Simulation summary

crystal  symmetry  method  energy of formation [eV/atom]  lab value
rutile GeO2  P42/mnm  r²SCAN+rVV10  -1.90  formation enthalpy = -580.2 kJ/mol (crII, 298.15 K)
MnScTiO₄  C2/c  r²SCAN+U  -3.12  -
K2CuO3  Cmc21  r2SCAN  -0.93  -
As₄S  C2/c  r2SCAN  0.03  -
Zr₄CdAl₂  Cmmm  r2SCAN  -0.38  -
(NH₄)₂ReI₆  Fm3̄m  r²SCAN+rVV10  -0.36  -
KNi₂P₂  Cmcm  r2SCAN  -0.60  -
Li₂AgF₄  Aea2  r2SCAN  -2.32  -
CrVI₂Br₂  C2/c  r²SCAN+U+rVV10  -0.86  -
NaNi2O4  R-3m  r²SCAN+rVV10  -1.28  -
KI  I4₁/amd  PBE  -1.38  KI (Fm-3m): formation enthalpy = -329.15 kJ/mol (single crystal, 298.15 K)
NiMnF6  P-31c  r²SCAN+U  -2.45  -